Simulation summary

Crystal	Space group	System	Method	Remark	Result
MoNi	P4/mmm	-	MACE-MPA-0 (machine-learned potential)	-	lowest optical-branch frequency at the BZ center (negative for an imaginary mode) 98.07 1/cm
PdNiSi2	P2_1, monoclinic	-2.25% strain along [001], no Poisson relaxation	TPSS	-	computed band gap 0.0 eV
TiWRu2	P4/mmm, tetragonal	-	MACE-MPA-0 (machine-learned potential)	without LO-TO splitting	highest Γ-point phonon frequency 271 1/cm
ZrGeSi2O8	P3m1, trigonal	constrained to the TiGeSi2O8 lattice	AM05	-	electron effective mass 0.79 m_0